Calculated properties

LiAg4 in #71
functional: HSE06
density of states within about 0.2 eV of the Fermi level: 0.224 states/eV per atom

Zr2WRu3Si3 in #38
functional: LDA
density of states within about 0.2 eV of the Fermi level: 0.570 states/eV per atom

MnRh5 in #65
functional: PBEsol
density of states within about 0.2 eV of the Fermi level: 1.104 states/eV per atom
spin polarisation near the Fermi level: 28.92 %
largest spin moment on one atom: 2.670 μB

Nb3Si2 in P4/mbm, -0.8% biaxial strain in the (100) plane
functional: r2SCAN
density of states within about 0.2 eV of the Fermi level: 0.636 states/eV per atom
energy relative to the unstrained cell: 2.437 meV/atom
mean in-plane stress, positive in tension: -2.902 GPa

Ti5Cr in #65, [001], [010] shear strain component = +3%
functional: WC
density of states within about 0.2 eV of the Fermi level: 1.282 states/eV per atom

TaTe2 in #160, at 6 gigapascals
functional: HSE12s
density of states within about 0.2 eV of the Fermi level: 0.669 states/eV per atom
mean Fermi velocity: 3.583 10⁵ m/s

BaCu2SnGe in #107, +2.4% (001) biaxial strain
functional: HSE06
density of states within about 0.2 eV of the Fermi level: 0.357 states/eV per atom
energy relative to the unstrained cell: 8.172 meV/atom
mean in-plane stress, positive in tension: 2.294 GPa

Nb2InC MAX phase
functional: r2SCAN
density of states within about 0.2 eV of the Fermi level: 0.421 states/eV per atom

Mg2AgAl in #194
functional: LDA
density of states within about 0.2 eV of the Fermi level: 0.287 states/eV per atom

NbVBr6 in #225, at 3 gigapascals
functional: SCAN
density of states within about 0.2 eV of the Fermi level: 0.479 states/eV per atom
spin polarisation near the Fermi level: -97.85 %
largest spin moment on one atom: 2.523 μB

RbKHgSb in #216
functional: MS-B86bl
density of states within about 0.2 eV of the Fermi level: 0.599 states/eV per atom
mean Fermi velocity: 3.192 10⁵ m/s
energy relative to the P-6m2 structure: 66.44 meV/atom

LaCoIr in #74, at 5 gigapascals
functional: r²SCAN+SOC
density of states within about 0.2 eV of the Fermi level: 0.896 states/eV per atom

Co3Pd in #59, using the Co3Ni cell parameters
functional: PBEsol
density of states within about 0.2 eV of the Fermi level: 0.670 states/eV per atom
spin polarisation near the Fermi level: -56.65 %
largest spin moment on one atom: 1.690 μB

NaCl-type CdTe, (111) plane strained biaxially by +1.5%, remaining dimensions unchanged
functional: PBEsol
density of states within about 0.2 eV of the Fermi level: 0.475 states/eV per atom
mean Fermi velocity: 5.784 10⁵ m/s
energy relative to the unstrained cell: 4.079 meV/atom
mean in-plane stress, positive in tension: 1.743 GPa

Cs2RbAgF6 in #225, using the Cs2RbCuF6 cell parameters
functional: PBEsol
remark: doubtful: a missing or small moment may come from starting with too little spin, or none
density of states within about 0.2 eV of the Fermi level: 0.884 states/eV per atom

PtMoS4 in #12
functional: SCAN
density of states within about 0.2 eV of the Fermi level: 0.506 states/eV per atom